formula & space group & system & method & remark & result \\
\hline
gas-phase dissociative electron attachment e⁻ + GeH2MeCl → GeH2Cl + CH3⁻ & - & - & r2SCAN-D4//ωB97X-D3(BJ) & not checked against measurements & thermochemical onset at 0 K 3.24 eV \\
gas-phase reaction Si(CH3)3(N(CH3)2) + SiH(OSiH3)3 → SiH(CH3)3 + Si(OSiH3)3(N(CH3)2) & - & second reactant: a molecular model of a hydride; surface modeled: silica & ωB97X-D3(BJ) & - & 298 K reaction entropy at 1 bar 0.2 J/(mol K); ΣZPE(products) − ΣZPE(reactants) -0.7 kJ/mol \\
monoclinic HfO2 & P21/c & Co on Hf's site, net spin 3 μB at charge +2 and 2 μB at charge +1, in a metastable form at charge +2 & DD-r2SCAN + one-dimensional multiphonon theory with HSE06 coupling & the same atoms are lower as another defect; the spin is unsure; the carrier changes its orbital on the way; the host also self-traps holes; from an extrapolated curve; such values missed their lab check badly, and real capture can be far faster & σ_p (direct multiphonon, 300 K, q = +1) 2.4e-17 cm² \\
CCCCC(ads) on Si-terminated MoSi2(112), tetragonal phase & - & - & rev-vdW-DF2 & this method missed its lab check; the surface itself rearranges & formation energy referenced to gas-phase CH4 and H2 8.41 eV \\
gas-phase reaction Mg(SiH3)2 → Mg(SiH3) + SiH3 & - & - & ωB97M-V//PBE0-D3(BJ) & not checked against measurements & BDE at 298 K 249.0 kJ/mol; free energy change ΔG for the reaction at 298 K, 1 bar 208 kJ/mol; free energy change ΔG for the reaction at 500 K, 1 bar 179 kJ/mol; free energy change ΔG for the reaction at 700 K, 1 bar 150 kJ/mol \\
Ru & P63/mmc & close-packed steps (A and B in turn) on the (0001) surface, unreconstructed, one layer high, from the vicinal (01-14) surface with terraces 4.7 Å wide, mean of two alternating steps & PBEsol & the same calculation in r2SCAN+rVV10 missed its lab check & step formation energy E_step per unit cell along the step 638 meV; step line energy 237.5 meV/Å \\
polar orthorhombic ZrO2 with Ti substituting for 3.12% of the cations & - & stress-free, one SQS (Zr31TiO64), homogeneous switching, polar layers become spacers and spacers become polar & HSE06 on r2SCAN+rVV10 geometries & not checked against measurements; the band's highest image may be no saddle; may be too low, as this method's own top may lie elsewhere; another path to the same state is lower & ferroelectric switching barrier 31.8 meV per formula unit \\
alpha-Al & - & vacancy-assisted diffusion of substitutional Cu on Al sites, path: the lowest for long-range travel & PBEsol & a rival form or path lies close; this method missed its lab check & migration energy E_m at ΔV/V_0 = -1.5% (hydrostatic) 0.618 eV; migration energy E_m at ΔV/V_0 = +1.5% (hydrostatic) 0.552 eV; E_m at -2% biaxial (111) in-plane strain, most favourable orientation 0.601 eV; E_m at +2% biaxial (111) in-plane strain, most favourable orientation 0.517 eV; minimum hopping barrier among orientations at ε = -1% under uniaxial stress σ ∥ [100] 0.594 eV; minimum hopping barrier among orientations at ε = +1% under uniaxial stress σ ∥ [100] 0.563 eV \\
first transition state in the aqueous oxidation of the Ga-P bond of Ga(OH)2(H2O)-PH2 (a cluster model of GaP) by HO2⁻ & - & 3 further explicit waters, etchant at 1 mol/L, multistep oxidation; at this point: P-O forms and O-O breaks & B3LYP-D4/C-PCM & - & Ga–P_LG distance (LG: leaving group) 2.363 Å; magnitude of the imaginary vibrational frequency 540 cm-1 \\
reaction MoCp(CO)(NO)* → MoCp(CO)* + NO* on Mo(111) & - & - & rev-vdW-DF2 & this method puts whole depositions too far uphill & reaction energy for separately adsorbed reactants and products 0.00 eV \\
amorphous In-Zn-O with In:Zn = 2:1 & - & O atom (of a hydroxyl; neighbours In at 2.19 Å (which has 7 O), In at 2.29 Å (4 O), In at 2.43 Å (5 O); H at 1.000 Å; 1.0 Å from the defect) at interstitial H (charge -1; as a hydroxyl; nearest metals In at 2.5 Å, Zn at 2.6 Å, In at 2.7 Å, In at 2.9 Å and In at 2.9 Å) & HSE06 on r2SCAN geometries & such values missed their lab check; a learned potential made the glass; it may ionize in a larger cell; metals trap two of the electrons, and in HSE06 such forms are almost never as stable as charge +1; includes a lasting rearrangement of the glass & ¹⁷O NMR quadrupolar coupling parameter C_Q -4.59 MHz; asymmetry parameter η of the electric field gradient tensor 0.26 \\
gas-phase reaction GaEt3 → GaHEt2 + C2H4 & - & - & PBE0-D3(BJ) & - & size of the imaginary frequency along the reaction coordinate at the transition state 720 cm-1; d_TS(C-H), breaking bond 1.704 Å; d_TS(Ga-C), breaking bond 2.174 Å; r‡(Ga···H), forming 1.677 Å \\